First-principles data

## SnInCuSe4 in I-4, #82
r2SCAN with spin-orbit coupling results
r2SCAN Rashba coefficient α_R at the valence band maximum: 0.07 eV Å
valley splitting at the valence band maximum (r2SCAN): 0.000 meV

## InPb3S3Br in R3m, #160
r2SCAN with spin-orbit coupling results
r2SCAN Rashba coefficient α_R at the valence band maximum: 0.83 eV Å
valley splitting at the valence band maximum (r2SCAN): 0.000 meV

## HgCu2F8 in I422, #97
r2SCAN with spin-orbit coupling results
r2SCAN Rashba coefficient α_R at the valence band maximum: 0.60 eV Å
valley splitting at the valence band maximum (r2SCAN): 0.000 meV

## Ag3TeI in Pc, #7
r2SCAN with spin-orbit coupling results
r2SCAN Rashba coefficient α_R at the valence band maximum: 1.29 eV Å
valley splitting at the valence band maximum (r2SCAN): 0.000 meV

## Pb2NaSbS4 in C2, #5
r2SCAN with spin-orbit coupling results
r2SCAN Rashba coefficient α_R at the valence band maximum: 2.01 eV Å
valley splitting at the valence band maximum (r2SCAN): 0.000 meV

## Ag3TeBr in R3
r2SCAN with spin-orbit coupling results
r2SCAN Rashba coefficient α_R at the valence band maximum: 0.35 eV Å
valley splitting at the valence band maximum (r2SCAN): 0.000 meV

## In2MgTe4 in I-4, #82
r2SCAN with spin-orbit coupling results
r2SCAN Rashba coefficient α_R at the valence band maximum: 0.19 eV Å
valley splitting at the valence band maximum (r2SCAN): 0.000 meV